formula  symmetry  case  theory  remark  result
SnSi4Ge5  R3m  -0.75% biaxial strain in the (0001) plane  GGA-PBE  -  density of states within about 0.2 eV of the Fermi level 0.064 states/eV per atom
Ni3PtCo3Fe  Pmm2, orthorhombic  uniaxial strain ε = -2.4% along [010]  GGA-PBEsol  -  density of states within about 0.2 eV of the Fermi level 1.006 states/eV per atom; spin polarisation near the Fermi level -66.23 %; largest spin moment on one atom 2.505 μB; energy relative to the unstrained cell 7.339 meV/atom; uniaxial stress, positive in tension -8.691 GPa
Mn6PtNiN2  P4/mmm  +2.4% biaxial strain in the (001) plane  r2SCAN+rVV10  -  density of states within about 0.2 eV of the Fermi level 1.255 states/eV per atom; energy relative to the unstrained cell 23.67 meV/atom; mean in-plane stress, positive in tension 15.04 GPa
Ta2Mo2CN3  P4/mmm  at 8 GPa  r²SCAN  doubtful  density of states within about 0.2 eV of the Fermi level 0.566 states/eV per atom